Calculated properties

DFT (r2SCAN) run on Ga-Zn-O in the amorphous phase (Ga:Zn at. ratio 1:5), Zn atom (bonded to 4 O; to 5 O without the defect; 2.70 Å from the defect) at an O vacancy holding one H (charge -1; as H on metal; the missing O was bonded to 4 Zn; nearest metals Zn at 1.7 Å, Zn at 2.1 Å, Zn at 2.2 Å, Zn at 2.7 Å and Ga at 3.1 Å) (remark: not checked against measurements; a learned potential made the glass; it may ionize in a larger cell; metals trap two of the electrons, and in HSE06 such forms are almost never as stable as charge +1; without the cell's charged background, about 0.2 eV higher per unit of positive charge; with the core hole its sign may differ) finished: initial-state ΔBE(Zn 1s) vs. the Zn mean in the defect-free film = 0.30 eV, defect-induced initial-state shift in the Zn 1s binding energy of the same atom = -0.08 eV